Computed values

V-Os compound V2Os (space group #164) | DFT-PBEsol | formation energy from the elements: -0.31 eV atom⁻¹
Zr2MoSi2 (space group C2/m) | MACE-MPA-0 (machine-learned potential) (remark: without LO-TO splitting) | ω_max(Γ): 472 1/cm
NbRh3B (space group Pm-3m) | MVS | electronic density of states near the Fermi level (within about 0.2 eV): 1.282 states/eV per atom
W4TaZrNb2Si4 (space group #38) | optB88-vdW | formation energy from the elements: -0.28 eV atom⁻¹